{"formula": "Al₄Sb₃As", "sg": "P-43m", "case": "Ge_Al, ordered structure, atoms exchanged with the bulk elements", "xc": "rev-vdW-DF2 with HSE06 band edges", "remark": "not checked against measurements", "defect formation energy at mid-gap [eV]": 1.00, "favoured charge state with the Fermi energy at the middle of the band gap [e]": 1}
{"formula": "GaN", "case": "V_Ga-P_N associate, spin magnetic moments of 1 and 0 μB in charge states -2 and -3, respectively", "xc": "HISS", "remark": "the same atoms are lower as another defect; such values missed their lab check", "vertical emission energy for radiative capture of an electron by the defect in charge state -2 [eV]": 0.31, "vertical photoionization energy for electron emission from charge state -3 [eV]": 1.43, "vertical emission energy for recombination of a valence band hole with the defect in charge state -3 [eV]": 2.63, "vertical photoionisation energy for hole release from charge state -2 [eV]": 3.75}
{"formula": "CHC(O)O* + O* → CC(O)O* + OH* on Rh(100)", "xc": "harmonic transition-state theory on rev-vdW-DF2", "remark": "this method missed its lab check on barriers", "common logarithm of the rate constant of the forward reaction in s⁻¹ per site, at 200 °C and unit coverages": 4.9, "common logarithm of the rate constant of the forward reaction in s⁻¹ per site, at 300 °C and unit coverages": 6.2, "common logarithm of the rate constant of the forward reaction in s⁻¹ per site, at 400 °C and unit coverages": 7.1, "log10 k_b (s⁻¹ per site, unit coverages) at 300 °C": 6.1}
{"formula": "hydroxylated anatase TiO2(001), with 4.7 terminal OH per nm²", "case": "N atom (in C7H18NSi, which has no bond to the surface; bonded to H, 2 C and Si; donating an H bond to O) of reacted trimethyl(pyrrolidino)silane (turned into C7H18NSi (with H from the slab, with no bond to the surface)), coverage 0.78 per nm²", "xc": "PBEsol ΔSCF on r2SCAN+rVV10 geometries", "remark": "its lab check passed, but had no case like this; the real surface's full reconstruction is left out; other products may be lower", "N 1s core ionization energy (relative to the vacuum level of the surface with no adsorbate, calibrated using one experimental peak) [eV]": 406.36}
{"formula": "amorphous indium hafnium zinc oxide (In:Hf:Zn = 3:1:2 in atomic ratio) with interstitial hydrogen", "case": "avg. over sites", "xc": "HSE06 (relaxed in HSE06)", "remark": "a learned potential made the glass; not checked against measurements; leaves out levels buried in the valence band, so may be too shallow; some of its traps are shallow in r2SCAN, and may ionise in a larger cell", "filled KS level relative to the conduction band edge, charge state -1, as a hydroxyl next to two trapped electrons [eV]": -1.19}
{"formula": "β-Si3N4(0001) with 6.0 NH2 and 6.0 NH per nm²", "case": "band of the N-H stretch of hydrogen-bonded NH2 bonded to Si (the higher in wavenumber of 2 such; one mode per cell) at the reacting site after the step N-HfCl(NH2)2* + NH3 → N-Hf(NH2)3* + HCl (earlier: HfCl4 binds at N-H and loses Cl as HCl, then NH3 replaces the grafted group's Cl with NH2, releasing HCl (twice)), 1.5 nm² cell", "xc": "r2SCAN+rVV10", "remark": "such values missed their lab check in r2SCAN+rVV10; the product may have lower forms; rough for a hydrogen-bonded group", "Morse estimate of the anharmonic vibrational wave number [1/cm]": 3154}
{"formula": "amorphous In-Ga oxide (In:Ga = 3:1)", "case": "In atom (bonded to 5 O; 2.84 Å from the defect) at an O vacancy (charge +2; the missing O was bonded to 3 In; nearest metals In at 2.4 Å, In at 2.6 Å, In at 2.8 Å, In at 2.8 Å and Ga at 2.9 Å)", "xc": "HSE06 on r2SCAN geometries", "remark": "such values missed their lab check, which had only other elements; a learned potential made the glass", "C_Q(¹¹⁵In) [MHz]": 283}
{"formula": "gas-phase protolysis Pt(acac)2 + CH3CH(CH3)OH → Pt(CH3CH(CH3)O)(acac) + Hacac", "case": "Hacac: acetylacetone (enol), acac: acetylacetonate", "xc": "PBE0-D3(BJ)//ωB97X-D3(BJ)", "remark": "the same calculation in ωB97M-V missed its lab check on transition metals' reaction enthalpies; a species has a lower, rearranged form", "heat of reaction ΔH at 298 K [kJ/mol]": 150.6}